DFT results

* TaNb2CN2 in P3m1: PET-MAD-S 1.6 (machine-learned potential) Hill-averaged shear modulus G_H 185.0 GPa, polycrystalline Young's modulus (Hill) 449.4 GPa, second-order elastic constant C11 504.5 GPa, second-order elastic constant C12 133.5 GPa, second-order elastic constant C13 110.1 GPa, second-order elastic constant C33 659.1 GPa